According to r2SCAN+rVV10 on rev-vdW-DF2 geometries, an ordered monolayer of the amine C4H11N (R-NH2 → RNH2*, R = butyl) on bare Al(111) (3.63 molecules per nm², 1 per cell) (remark: this kind of calculation missed its lab check; such changes were mostly too negative; a thicker slab binds a little more weakly) has a work function shift relative to the uncoated surface of -2.53 eV.
According to r2SCAN+rVV10 on rev-vdW-DF2 geometries, an ordered monolayer of the carboxylic acid C3H6O2 (R-COOH → RCOO* + H*, R = ethyl, H* on a surface anion) on clean rutile SnO2(110) slab (4.66 × 10¹⁴ molecules/cm², 2 per cell) (remark: this kind of calculation missed its lab check; sensitive to the slab's thickness; such changes were mostly too negative; not every molecule is bonded to the surface; protons moved, so the layer isn't quite the equation's product) has a Φ_coated − Φ_uncoated (step in E_vac at zero band bending) of -2.51 eV.
According to BEEF-vdW on rev-vdW-DF2 geometries, an ordered monolayer of the carboxylic acid C3H6O2 (R-COOH → RCOO* + H*, R = ethyl, H* on a surface anion) on bare AlN(10-10) surface (4.32 × 10¹⁴ molecules/cm², 2 per cell) (remark: this kind of calculation missed its lab check; such changes were mostly too negative) has a Φ_coated − Φ_uncoated (step in E_vac at zero band bending) of -0.76 eV.
At the r2SCAN+rVV10 on rev-vdW-DF2 geometries level, an ordered monolayer of the carboxylic acid C12H24O2 (R-COOH → RCOO* + H*, R = undecyl, H* on a surface anion) on bare α-Al2O3(0001) (2.56 molecules per nm², 1 per cell) (remark: this kind of calculation missed its lab check; such changes were mostly too negative) shows a Φ_coated − Φ_uncoated (step in E_vac at zero band bending) of -0.89 eV.
According to r2SCAN+rVV10 on rev-vdW-DF2 geometries, an ordered monolayer of the thiol C6H6S (R-SH → RS* + H*, R = phenyl, H* on a surface anion) on bare RuO2(110) surface (5.1 × 10¹⁴ molecules/cm², 2 per cell) (remark: this kind of calculation missed its lab check; r2SCAN+rVV10's magnetism here may be an artefact; such changes were mostly too negative; without spin, though the layer may be magnetic) has a work function shift relative to the uncoated surface of -2.07 eV.
At the BEEF-vdW on rev-vdW-DF2 geometries level, an ordered monolayer of the sulfonic acid C10H5F17O3S (R-SO3H → RSO3* + H*, R = 1H,1H,2H,2H-perfluorodecyl, H* on a surface anion) on bare wurtzite ZnO(10-10) (1.99 molecules per nm², 1 per cell) (remark: this kind of calculation missed its lab check; such changes were mostly too negative) shows a Φ_coated − Φ_uncoated (step in E_vac at zero band bending) of 0.88 eV.
At the r2SCAN+rVV10 on rev-vdW-DF2 geometries level, an ordered monolayer of the carboxylic acid C11H5F17O2 (R-COOH → RCOO* + H*, R = 1H,1H,2H,2H-perfluorodecyl, H* on a surface anion) on bare β-Ga2O3(010) (1.46 × 10¹⁴ molecules/cm², 1 per cell) (remark: this kind of calculation missed its lab check; such changes were mostly too negative) shows a Φ_coated − Φ_uncoated (step in E_vac at zero band bending) of -0.67 eV.
At the optB88-vdW on rev-vdW-DF2 geometries level, an ordered monolayer of the alkyne C12H5F17 (R-C≡CH → RCC* + ½ H2, R = 1H,1H,2H,2H-perfluorodecyl) on pristine Ag(111) (3.47 × 10¹⁴ molecules/cm², 1 per cell) (remark: this kind of calculation missed its lab check; such changes were mostly too negative; noisy by about 0.05 eV) shows a work function shift relative to the uncoated surface of 0.44 eV.
At the rev-vdW-DF2 level, an ordered monolayer of the carboxylic acid C13H23F3O2 (R-COOH → RCOO* + ½ H2, R = 12,12,12-trifluorododecyl) on pristine Cu(100) (3.94 × 10¹⁴ molecules/cm², 1 per cell) (remark: this kind of calculation missed its lab check; such changes were mostly too negative) shows a work function shift relative to the uncoated surface of 0.38 eV.
According to BEEF-vdW on rev-vdW-DF2 geometries, an ordered monolayer of the thiol C11H25NS (R-SH → RS* + H*, R = 11-aminoundecyl, H* on a surface anion) on clean rutile TiO2(110) slab (3.49 × 10¹⁴ molecules/cm², 2 per cell) (remark: this kind of calculation missed its lab check; sensitive to the slab's thickness; such changes were mostly too negative; protons moved, so the layer isn't quite the equation's product) has a Φ_coated − Φ_uncoated (step in E_vac at zero band bending) of -1.27 eV.
According to BEEF-vdW on rev-vdW-DF2 geometries, an ordered monolayer of the thiol C18H38S (R-SH → RS* + ½ H2, R = octadecyl) on pristine W(110) (4.72 × 10¹⁴ molecules/cm², 1 per cell) (remark: this kind of calculation missed its lab check; such changes were mostly too negative) has a work function shift relative to the uncoated surface of -2.05 eV.
At the optB88-vdW on rev-vdW-DF2 geometries level, an ordered monolayer of the carboxylic acid C19H38O2 (R-COOH → RCOO* + H*, R = octadecyl, H* on a surface anion) on clean rutile GeO2(110) slab (3.74 × 10¹⁴ molecules/cm², 2 per cell) (remark: this kind of calculation missed its lab check; sensitive to the slab's thickness; such changes were mostly too negative) shows a Φ_coated − Φ_uncoated (step in E_vac at zero band bending) of -2.47 eV.
According to rev-vdW-DF2, an ordered monolayer of the phosphonic acid C11H25O3P (R-PO(OH)2 → RPO3H* + ½ H2, R = undecyl) on pristine Au(111) (4.58 × 10¹⁴ molecules/cm², 1 per cell) (remark: this kind of calculation missed its lab check; such changes were mostly too negative; without the herringbone reconstruction) has a work function shift relative to the uncoated surface of -1.13 eV.
According to BEEF-vdW on rev-vdW-DF2 geometries, an ordered monolayer of the carboxylic acid C12H22O2 (R-COOH → RCOO* + H*, R = undec-10-enyl, H* on a surface anion) on bare GaN(10-10) (2.43 molecules per nm², 2 per cell) (remark: this kind of calculation missed its lab check; such changes were mostly too negative) has a Φ_coated − Φ_uncoated (step in E_vac at zero band bending) of -1.06 eV.
According to BEEF-vdW on rev-vdW-DF2 geometries, an ordered monolayer of the alkene C14H25F3 (Ge-H* + R-CH=CH2 → Ge-CH2CH2R*, R = 12,12,12-trifluorododecyl) on H–Ge(100)-2×1 (two H per dimer, one on each Ge) (3.13 × 10¹⁴ molecules/cm², 2 per cell) (remark: this kind of calculation missed its lab check; such changes were mostly too negative) has a Φ_coated − Φ_uncoated (step in E_vac at zero band bending) of 0.36 eV.
At the optB88-vdW on rev-vdW-DF2 geometries level, an ordered monolayer of the phosphonic acid C6H2F5O3P (R-PO(OH)2 → RPO3H* + ½ H2, R = pentafluorophenyl) on pristine Ru(0001) (3.17 × 10¹⁴ molecules/cm², 2 per cell) (remark: this kind of calculation missed its lab check; such changes were mostly too negative; noisy by about 0.05 eV) shows a work function shift relative to the uncoated surface of -0.74 eV.